Simulation summary

r2SCAN+rVV10 gives spinel CdIn$_{2}$S$_{4}$ a mass density of 4.86 g cm⁻³, an E$_{hull}$ (compound itself excluded from the hull) of -43 meV per atom and a crystal binding energy relative to isolated atoms of 3.52 eV atom⁻¹. In the lab, it shows a density of 4.93 g/cm³ (spinel).
r²SCAN gives CsGaO$_{2}$ (space group Imma) a calculated E$_{gap}$ of 3.1 eV.